Computed values

m-hafnium oxide, complex of oxygen-site fluorine and oxygen-site sulfur (F_O–S_O) by DFT (r2SCAN) (remark: a level of F_O–S_O may be missing) -> metastable (3+/4+) level relative to the valence band maximum -0.08 eV, metastable (2+/3+) level relative to the valence band maximum 1.38 eV, metastable (+/2+) level relative to the valence band maximum 0.68 eV, metastable (0/+) level relative to the valence band maximum 4.55 eV, metastable (−/0) level relative to the valence band maximum 4.53 eV